First-principles data

formula	space group	system	theory	result
monoclinic MgCd2ZnTe4	Cm, no. 8	under uniaxial strain of -0.5% in the [001] direction	MACE-MPA-0+D3(BJ) (machine-learned potential)	total energy per atom referenced to zero strain 0.094 meV/atom; σ_uniaxial (tensile > 0) -0.186 GPa
zinc-blende AlP	F-43m	+2.25% biaxial strain in the (001) plane, other dimensions held	PET-OMAD-S (machine-learned potential)	total energy per atom referenced to zero strain 11.36 meV/atom; mean in-plane stress (negative in compression) 3.795 GPa
PbZrO3	Pnma	+3% uniaxial strain along [010]	DFT (PBEsol)	total energy per atom referenced to zero strain 6.598 meV/atom; σ_uniaxial (tensile > 0) 5.206 GPa
BaSrRu2O6	Amm2	+0.8% uniaxial strain along [100]	SevenNet-l3i5 (machine-learned potential)	total energy per atom referenced to zero strain 0.332 meV/atom; σ_uniaxial (tensile > 0) 1.013 GPa
rhombohedral InGaAl2O6	R3, no. 146	under uniaxial strain of +3% in the [1-100] direction	MACE-MPA-0 (machine-learned potential)	total energy per atom referenced to zero strain 7.075 meV/atom; σ_uniaxial (tensile > 0) 7.375 GPa
FeCo3S8	R-3	-2% biaxial strain in the (0001) plane	PET-OMat-S (machine-learned potential)	total energy per atom referenced to zero strain 9.612 meV/atom; mean in-plane stress (negative in compression) -5.818 GPa
Sc3In2Al3N8	C2/m	+3.38% shear strain between [100] and [010]	PET-OMat-S (machine-learned potential)	total energy per atom referenced to zero strain 6.036 meV/atom; tangential stress 5.295 GPa
rhombohedral LaYAl2S6	R32, no. 155	(0001) biaxial strain, ε = -2.4%	DFT (PBEsol)	total energy per atom referenced to zero strain 13.17 meV/atom; mean in-plane stress (negative in compression) -4.564 GPa
MnFe2Pd3Ni6	Pm	-1.5% uniaxial strain along [001]	MACE-MPA-0 (machine-learned potential)	total energy per atom referenced to zero strain 1.705 meV/atom; σ_uniaxial (tensile > 0) -2.881 GPa
MgHgSe2	R3m	+2% biaxial strain in the (10-10) plane	PET-OMat-S (machine-learned potential)	total energy per atom referenced to zero strain 4.512 meV/atom; mean in-plane stress (negative in compression) 1.258 GPa
monoclinic LaAlTa2S8	Cm, no. 8	(001) biaxial strain, ε = -2%	PET-OMat-S (machine-learned potential)	total energy per atom referenced to zero strain 5.980 meV/atom; mean in-plane stress (negative in compression) -1.984 GPa
tetragonal AgInI2	I4/mcm, no. 140	biaxially strained by +2% in the (110) plane, cell otherwise fixed	DFT (PBEsol)	total energy per atom referenced to zero strain 3.951 meV/atom; mean in-plane stress (negative in compression) 0.969 GPa
W2S3Se	-	2D sheet, +2% in-plane biaxial strain	PET-OMAD-S (machine-learned potential)	total energy per atom referenced to zero strain 12.35 meV/atom; mean in-plane stress (σ_xx + σ_yy)/2 (negative in compression) 3.309 N/m
monoclinic HfPtS4	P2/m, no. 10	(100) biaxial strain, ε = +1%	vdW-DF-C09	total energy per atom referenced to zero strain 1.866 meV/atom; mean in-plane stress (negative in compression) 1.510 GPa
monoclinic Pb7SeTe6	C2/m, no. 12	(001) biaxial strain, ε = -0.8%	DFT (PBEsol)	total energy per atom referenced to zero strain 1.049 meV/atom; mean in-plane stress (negative in compression) -0.638 GPa
monoclinic W3Mo	P2/m, no. 10	biaxially strained by -2.4% in the (100) plane, cell otherwise fixed	EAM (force field)	total energy per atom referenced to zero strain 42.12 meV/atom; mean in-plane stress (negative in compression) -18.74 GPa